The reaction NMe2* → MeN=CH2* + H* (ligand's decomposition on a metal; following HNMe2 → NMe2* + H) on pristine W(110) surface (1.13 nm² cell) was studied in r²SCAN+rVV10, where its Bader atomic charge Q(C) of the reacting atom in the transition-state structure equals 0.10 e, its Bader atomic charge Q(N) of the reacting atom in the transition-state structure equals -1.21 e and its Bader atomic charge Q(H) of the reacting atom in the transition-state structure equals -0.13 e.
Within r²SCAN+rVV10, the reaction OMe* → O* + CH3* (ligand's decomposition on a metal; following MeOH → OMe* + H) on pristine Co(0001) surface (0.84 nm² cell) is found to have a Bader atomic charge Q(C) of the reacting atom in the transition-state structure of -0.01 e and a Bader atomic charge Q(O) of the reacting atom in the transition-state structure of -0.96 e.